Calculated properties

CaPd2P2 [I4/mmm], at the r2SCAN equilibrium geometry
functional: r²SCAN + Boltzmann transport with a constant mean free path
remark: not checked against measurements
three-axis average of the transverse orbital MR at a field-mean free path product of 100 T nm: 0.27 %
three-axis average of the transverse orbital MR at a field-mean free path product of 1000 T nm: 13 %
orbital LMR at B × MFP = 100 T nm (mean of three axes): 0.21 %
orbital LMR at B × MFP = 1000 T nm (mean of three axes): 12 %

Si(111) surface with each topmost Si atom bonded to one H atom, etch step (*Si)GeHCl2 + H2O(g) → *SiH + GeHCl2(OH)(g) (H2O breaking the last Ge-Si back bond), in-plane cell area of 1.15 nm²
functional: r²SCAN+rVV10
dipole change Δμ per cell along the outward surface normal (TS minus starting surface): 0.39 e Å
Hirshfeld (stockholder) charge of the reacting silicon atom in the activated complex: -0.08 e
Hirshfeld (stockholder) charge of the reacting germanium atom in the activated complex: 0.42 e
Hirshfeld (stockholder) charge of the reacting oxygen atom in the activated complex: -0.16 e
Hirshfeld (stockholder) charge of the reacting hydrogen atom in the activated complex: 0.07 e
change in perpendicular dipole moment per cell from the starting surface to the end of the step (positive towards the vacuum, any evolved gas removed): 0.31 e Å

isolated Pt atom on defective free-standing ML 1T-HfS2 (one V_S, upper S sublayer)
functional: r²SCAN+rVV10
remark: this method missed its lab check
binding energy at the most stable site, relative to the free atom (positive = bound): 7.63 eV
saddle-point energy for passing through, measured from the free-atom limit: -4.67 eV
energy at the most stable site relative to bulk Pt: -1.52 eV
formation energy of the pass-through transition state, referenced to bulk Pt: 1.44 eV
ΔE at the most stable site, relative to an adatom on the defect-free sheet: -3.01 eV
energy change from an adatom on the pristine sheet to the transition state for crossing the sheet: -0.04 eV

the gas-phase dissociative electron attachment e⁻ + ZrCl(NMe2) → ZrCl⁻ + NMe2
functional: PBE0-D3(BJ)//ωB97X-D3(BJ)
remark: not checked against measurements; a ground state's spin is unsure
thermochemical threshold Eth(0 K): 2.96 eV

clean TiN (100) facet, (1-ethyl-1,4-cyclohexadiene)(ethylbenzene)ruthenium adsorbed on a full inhibitor layer of butanethiol (bound by BuSH → C4H9S* + ½ H2; 5.6 per nm²), less one molecule per cell,, cell footprint 1.78 nm², gas pressure set to 10 Pa
functional: transition-state theory on r²SCAN+rVV10
remark: not checked against measurements; the reference layer relaxed to a lower form; with estimated vibrations
log10 θeq of the intact molecule at 250 °C, neglecting reactions: -10.0

methylated amorphous SiO2 (a model of SiOCH), with 2.8 Si-CH3 and 1.4 OH per nm², MoF6 adsorbed, 1.45 nm² cell
functional: transition-state theory on optB88-vdW//r²SCAN+rVV10
remark: not checked against measurements; one patch of a glass that a learned potential made; the slab may have a lower form
Arrhenius parameter Ea of molecular desorption at 250 °C: 0.52 eV
decadic logarithm of the molecular desorption rate constant in s⁻¹ at 150 °C: 9.2
decadic logarithm of the molecular desorption rate constant in s⁻¹ at 250 °C: 10.5
decadic logarithm of the molecular desorption rate constant in s⁻¹ at 350 °C: 11.3
decadic logarithm of the molecular desorption rate constant in s⁻¹ at 450 °C: 11.8

non-crystalline In–Ga–Zn oxide with [In]:[Ga]:[Zn] = 2:1:2, Ga atom (bonded to 4 O; 1.81 Å from the defect) at an O vacancy (charge +2; the missing O was bonded to 1 Ga and 3 Zn; nearest metals Ga at 1.8 Å, Zn at 2.0 Å, Zn at 2.2 Å, Zn at 2.7 Å and In at 3.6 Å)
functional: LAK on r²SCAN geometries
remark: such values missed their lab check; a learned potential made the glass
⁷¹Ga C_Q: 17.3 MHz

the reaction CNC(CH3)NC* + O* → CNC(CH2)NC* + OH* on Rh(111)
functional: optB88-vdW//rev-vdW-DF2
remark: not checked against measurements
reaction energy with each species adsorbed separately: 1.04 eV

gas-phase reaction Ba(NEt2)2 → Ba(NHEt)(NEt2) + C2H4
functional: r²SCAN-D4//PBE0-D3(BJ)
remark: not checked against measurements
reaction enthalpy at 298 K: 86.0 kJ/mol

glassy InGaZnO4, O atom (bonded to 2 In and 1 Ga; 3.69 Å from the defect) at an O vacancy holding one H (charge +1; as H on metal; the missing O was bonded to 3 In and 1 Ga; nearest metals In at 1.9 Å, In at 2.1 Å, Ga at 2.4 Å, In at 2.4 Å and Ga at 3.3 Å)
functional: LAK on r²SCAN geometries
remark: such values missed their lab check; a learned potential made the glass; includes a lasting rearrangement of the glass
¹⁷O C_Q: 4.14 MHz

CH3CHCH2* on Mo(111)
functional: detailed balance with unit sticking on RPBE//rev-vdW-DF2
remark: the same calculation in rev-vdW-DF2 missed its lab check on binding energies
log10 k_des(200 °C) in s⁻¹: 11.8
log10 k_des(300 °C) in s⁻¹: 12.8
log10 k_des(400 °C) in s⁻¹: 13.4

neutral Se atom interacting with a neutral Br atom in vacuum, lowest potential curve found, separated-atom asymptote set to zero
functional: scalar-relativistic r²SCAN
remark: not checked against measurements
two-body interaction energy at 1.3 Å separation: 40.01 eV
two-body interaction energy at 1.4 Å separation: 25.04 eV
two-body interaction energy at 1.5 Å separation: 14.98 eV
two-body interaction energy at 1.6 Å separation: 8.282 eV
two-body interaction energy at 1.8 Å separation: 1.064 eV
two-body interaction energy at 2 Å separation: -1.756 eV

gas-phase reaction SnH2 → Sn + H2
functional: PBE0-D3(BJ)//ωB97M-V
remark: not checked against measurements; the products need a change of spin
enthalpy of activation at 298 K (one step): 120.4 kJ/mol

polar dissociation of an isolated SO2Br molecule to SOBr⁺ and O⁻ by electron impact
functional: B2GP-PLYP-D3(BJ)//ωB97X-D3(BJ)
remark: not checked against measurements
thermochemical threshold Eth(0 K): 11.62 eV

aqueous H2O2 oxidation of the Si–H bond in the SiGe model cluster SiH(GeH3)F–H, microsolvated by 3 additional H2O, c(etchant) = 1 mol/L, oxidation in multiple steps
functional: ωB97M-V/C-PCM//B3LYP-D4
remark: this method missed its lab check; the change with temperature is unreliable
log10(k_Eyring/s⁻¹) per bond at 80 °C with 1 mol/L etchant: -4.2

hydroxylated α-Al2O3(0001), with 15.3 bridging OH per nm², surface O atom (bonded to 2 Al, and to Hf of the adsorbate; accepting an H bond from O; level with the adsorbate-free surface's top heavy atom) beside the adsorbed product of the step O-Hf(NEtMe)3* + H2O → O-Hf(NEtMe)2(OH)* + HNEtMe (earlier: Hf(NEtMe)4 binds at O-H and loses NEtMe as HNEtMe), coverage 0.73 per nm²
functional: r²SCAN on r²SCAN+rVV10 geometries
remark: the product may have lower forms
Bader charge on O in the ground state: -1.51 e
q_Bader(O) with the core hole (hole charge included): -0.88 e